Calculated properties

- PtIr3V2 (space group Cmmm): DFT-r2SCAN states at Fermi level with spin-orbit coupling 0.64 per eV per atom, cohesive energy with spin-orbit coupling 6.12 eV/atom
- C8H6CdClN3O3S (space group P21): r2SCAN+rVV10 mean Bader charge (Cd) 1.34 e, mean Bader charge (C) 0.29 e, mean Bader charge (O) -1.41 e, mean Bader charge (N) -1.00 e, mean Bader charge (H) 0.14 e, mean Bader charge (S) 3.42 e
- NiMn2Fe3P6O24 (space group P1): r2SCAN+U shifted to the HSE06 gap calculated onset above band gap 0.06 eV, onset of direct absorption at 10 per μm 1.46 eV, direct absorption at 589 nm 13 per μm, efficiency of an ideal solar cell 0.5 μm thick by direct absorption 31.2 %
- CoMg2BaH8 (space group P-3m1): DFT-r2SCAN formation energy -0.40 eV/atom
- zinc phosphorus trisulfide (space group C2/m): r2SCAN+rVV10 hole mass (along b) 0.52 m_e, hole mass (at 3° from a) 0.53 m_e, hole mass (at 3° from the normal to the ab plane) 5.7 m_e
- Pd4VZr2As4 (space group Pm): DFT-r2SCAN electrons per atom (filled shells, Zr 4d) 3.0, band centre from the Fermi level (filled shells, Zr 4d) -2.86 eV, electrons per atom (filled shells, V 3d) 3.9, band centre from the Fermi level (filled shells, V 3d) -1.74 eV, electrons per atom (filled shells, Pd 4d) 9.2, band centre from the Fermi level (filled shells, Pd 4d) -3.66 eV
- CuTeSe (space group P2_13): DFT-r2SCAN bulk modulus 62 GPa
- Cu3S2 (space group P-42_1m): DFT-r2SCAN mean Bader basin volume (Cu) 12.1 Å³, mean Bader basin volume (S) 20.2 Å³
- Ga2Pd3Mg3 (space group Cmcm): DFT-r2SCAN width of hyperbolic range 0.00 eV, mean interband ε2 from 800 to 2500 nm 49
- C18H18Cl2F4N2Pd (space group P-1): r2SCAN+rVV10 shifted to the HSE06 gap refractive index at 589 nm (at 23° from a) 1.67, refractive index at 589 nm (at 22° from c) 1.82, refractive index at 589 nm (at 46° from b) 1.87
- Al7Ag2Ca3 (space group R-3m): DFT-r2SCAN electrons per atom (filled shells, Ag 4d) 9.8, band centre from the Fermi level (filled shells, Ag 4d) -5.75 eV, electrons per atom (filled shells, Al 3p) 2.6, band centre from the Fermi level (filled shells, Al 3p) -2.97 eV
- Mg11In13 (space group Cmmm): DFT-r2SCAN formation energy -0.12 eV/atom
- La2SiCl2 (space group R-3m): r2SCAN+rVV10 hole mass (in the ab plane) 1.3 m_e, hole mass (along c) 24 m_e
- Hf2Nb3Si4 (space group P21/c): DFT-r2SCAN states at the Fermi level 0.32 per eV per atom
- ZnRhCoV (space group P4mm): DFT-r2SCAN states at the Fermi level per eV per atom of its element (V 3d) 0.99, states at the Fermi level per eV per atom of its element (Co 3d) 0.43, states at the Fermi level per eV per atom of its element (Rh 4d) 0.56, states at the Fermi level per eV per atom of its element (Zn 3d) 0.013
- ZrCrCuS4 (space group P2/m): r2SCAN shifted to the HSE06 gap refractive index at long wavelengths 3.45, electronic permittivity 11.9, refractive index at 589 nm 3.82, birefringence at long wavelengths 0.330, birefringence at 589 nm 0.710, onset of direct absorption at 1 per μm 0.93 eV
- GaRh2La2 (space group Immm): DFT-r2SCAN states at the Fermi level 0.68 per eV per atom
- La2CaN (space group P-3m1): r2SCAN+rVV10 plasma frequency 2.29 eV, rms Fermi velocity 3.87 ×10⁵ m/s, resistivity times mean free path 37.5 ×10⁻¹⁶ Ω m², lowest plasma frequency 2.25 eV, highest plasma frequency 2.31 eV, resistivity times mean free path along best axis 37.0 ×10⁻¹⁶ Ω m²
- Pt2RhLa8 (space group C2/m): DFT-r2SCAN field gradient Vzz (Rh) -7.13 ×10²¹ V/m², field gradient's asymmetry (Rh) 0.54
- BiLa3NTe (space group P2_1/m): r2SCAN+rVV10 electrons per atom (filled shells, Bi 6p) 3.7, band centre from the Fermi level (filled shells, Bi 6p) -2.15 eV, electrons per atom (filled shells, N 2p) 3.8, band centre from the Fermi level (filled shells, N 2p) -2.82 eV, electrons per atom (filled shells, Te 5s) 1.6, band centre from the Fermi level (filled shells, Te 5s) -12.04 eV
- InCr2F6 (space group C2): r2SCAN+U magnetic moment 0.00 μB/atom
- CuBaSbSe3 (space group P2_1/m): DFT-HSE06 calculated band gap 1.37 eV
- thallium nickelate (space group P2_1/c): r2SCAN+U electron density of states mass 0.85 m_e, effective density of conduction states at 300 K 2e+19 per cm³, distance to the next conduction band of its spin 0.45 eV, distance to the conduction bottom of the other spin 0.49 eV, hole mass 0.78 m_e, hole density of states mass 0.70 m_e
- MnTeS (space group P3m1): r2SCAN+rVV10 electrons per atom (filled shells, S 3p) 4.7, band centre from the Fermi level (filled shells, S 3p) -3.40 eV